{"formula": "(100)-oriented YSc2In3N6 surface", "sg": "C2/m", "case": "film thickness 13.9 Å", "xc": "DFT (r2SCAN)", "ionization potential [eV]": 4.41}
{"formula": "HfSnO4", "sg": "Cmmm", "case": "(010) surface, 13.6 Å film", "xc": "GLLB-SC", "theoretical band gap [eV]": 4.43}
{"formula": "(311)-oriented face-centered cubic Mg surface", "case": "film thickness 9.5 Å", "xc": "DFT-PBEsol", "surface energy [J/m²]": 0.80, "observed": "Mg (P63/mmc): mean surface energy = 0.79 J/m²"}
{"formula": "(100)-oriented Hf3Ge2 surface", "sg": "P4/mbm", "case": "film thickness 10.7 Å", "xc": "DFT-PBE", "work function [eV]": 3.95}
{"formula": "GeCSn14", "sg": "F-43m", "xc": "DFT (r2SCAN)", "density [g/cm³]": 5.720, "mean distance to the nearest neighbour [Å]": 2.615, "lattice constant a [Å]": 12.66, "mean distance from Ge to its 4 nearest neighbours [Å]": 2.663, "mean distance from C to its 4 nearest neighbours [Å]": 2.356}
{"formula": "PtAg3", "sg": "Pm-3m", "case": "neutral Ag vacancy, 32-atom cell, Ag-rich", "xc": "DFT-PBEsol", "formation energy [eV]": 1.35}
{"formula": "NbW2SiGe5", "sg": "Cm", "case": "(010) surface, 4.7 Å film", "xc": "DFT-PBE", "remark": "doubtful: it includes the strain energy of another functional's geometry", "surface energy [J/m²]": 1.55}
{"formula": "Zn3S2Se", "sg": "Imm2", "xc": "DFT-PBEsol", "theoretical smallest direct gap [eV]": 2.210}
{"formula": "SnGeSi", "sg": "P3m1", "case": "Tl_Sn (next to 4 Ge), substituted fraction x = 1/8", "xc": "DFT (r2SCAN)", "lattice constant a [Å]": 4.145, "lattice constant c [Å]": 10.36, "mean distance from the doped site to its 4 nearest neighbours [Å]": 2.623, "change in volume per atom [%]": 0.109}
{"formula": "(110)-oriented zinc-blende Si0.5Ge0.5 surface", "case": "slab thickness 5.9 Å, H-passivated", "xc": "PW91+SOC", "theoretical smallest direct gap [eV]": 1.531}
{"formula": "(001)-oriented A-type La2O3 surface", "case": "film thickness 12.1 Å", "xc": "vdW-DF-cx", "electron affinity [eV]": 1.43, "observed": "La2O3 (P-3m1): electron affinity = 1.9 eV"}
{"formula": "AgAu4CuSn6", "sg": "R3", "xc": "DFT (r2SCAN)", "formation energy [eV per atom]": -0.07}